DFT-r2SCAN gives La4GaSb (lanthanum gallium antimonide) [No. 15] an E_form of -0.71 eV atom⁻¹. DFT-r2SCAN predicts that LiBa3TcO6 (lithium barium technetium oxide) [No. 15] has an E_form of -2.50 eV atom⁻¹. DFT-r2SCAN gives Y4Rh4Ga intermetallic [No. 12] an E_form of -0.87 eV atom⁻¹. DFT-r2SCAN gives YScZn [Pnma] an E_form of -0.28 eV atom⁻¹. r2SCAN+U predicts that CoCrPaO6 [P-1] has an E_form of -2.41 eV atom⁻¹. DFT-r2SCAN predicts that YMoSi (yttrium molybdenum silicide) [No. 62] has an E_form of -0.56 eV atom⁻¹. r2SCAN+rVV10 predicts that CsAgBaBr4 (cesium silver barium bromide) [No. 11] has an E_form of -1.78 eV atom⁻¹. DFT-r2SCAN predicts that La2Cu3Zn intermetallic [No. 69] has an E_form of -0.23 eV atom⁻¹. DFT-r2SCAN gives BaSr2CaNi intermetallic [No. 123] an E_form of 0.06 eV atom⁻¹. DFT-r2SCAN predicts that Sc5Sn3 intermetallic [No. 140] has an E_form of -0.72 eV atom⁻¹. DFT-r2SCAN predicts that LaTiRh intermetallic [No. 129] has an E_form of -0.58 eV atom⁻¹. r2SCAN+U predicts that MgInPuCl6 (magnesium indium plutonium chloride) [No. 163] has an E_form of -1.99 eV atom⁻¹. r2SCAN+rVV10 predicts that Pd2IrTe6 (palladium iridium telluride) [No. 12] has an E_form of -0.28 eV atom⁻¹. DFT-r2SCAN predicts that Mg2Co3Sn intermetallic [No. 166] has an E_form of 0.00 eV atom⁻¹. r2SCAN+rVV10 gives MgMn3Se4 (magnesium manganese selenide) [No. 31] an E_form of -1.03 eV atom⁻¹. r2SCAN+U predicts that Cu3HoPb2Sr2O8 [No. 123] has an E_form of -2.00 eV atom⁻¹. DFT-r2SCAN predicts that NH4CmP4O12 [No. 15] has an E_form of -2.12 eV atom⁻¹. DFT-r2SCAN gives Ba3Pd4In7 intermetallic [No. 12] an E_form of -0.62 eV atom⁻¹. DFT-r2SCAN predicts that VFe3As4 (vanadium iron arsenide) [No. 6] has an E_form of -0.21 eV atom⁻¹. DFT-r2SCAN predicts that La2CoCuGa [P21/m] has an E_form of -0.26 eV atom⁻¹. r2SCAN+U+rVV10 predicts that Rb3MnCl5 (rubidium manganese chloride) [No. 140] has an E_form of -2.05 eV atom⁻¹. r2SCAN+rVV10 gives Rb3KO2 (rubidium potassium oxide) [No. 12] an E_form of -1.14 eV atom⁻¹. r2SCAN+rVV10 gives H2O [No. 20] an E_form of -1.01 eV atom⁻¹. As measured, H2O (ice I (hexagonal), P63/mmc) has a formation enthalpy of -292.72 kJ/mol, or -1.0113 eV/atom (273 K). DFT-r2SCAN gives ReCs2ClF5 [No. 107] an E_form of -2.58 eV atom⁻¹. r2SCAN+rVV10 gives NiPdAu2Bi6 intermetallic [No. 14] an E_form of -0.02 eV atom⁻¹. r2SCAN+rVV10 gives Tl2Pu2Cl7 (thallium plutonium chloride) [No. 65] an E_form of -2.01 eV atom⁻¹. DFT-r2SCAN predicts that Sc2Cu3Ga5 intermetallic [No. 36] has an E_form of -0.42 eV atom⁻¹. r2SCAN+U+rVV10 predicts that Ag3CuCl8 (silver copper chloride) [No. 12] has an E_form of -0.56 eV atom⁻¹. DFT-r2SCAN predicts that Rh2GaB2 (rhodium gallium boride) [No. 139] has an E_form of -0.37 eV atom⁻¹. DFT-r2SCAN predicts that Nb2MnIr5 [Amm2] has an E_form of -0.61 eV atom⁻¹. r2SCAN+U predicts that CuFe2V3O12 (copper iron vanadium oxide) [No. 2] has an E_form of -1.86 eV atom⁻¹. DFT-r2SCAN gives ScPd5Ga2 intermetallic [No. 139] an E_form of -0.78 eV atom⁻¹.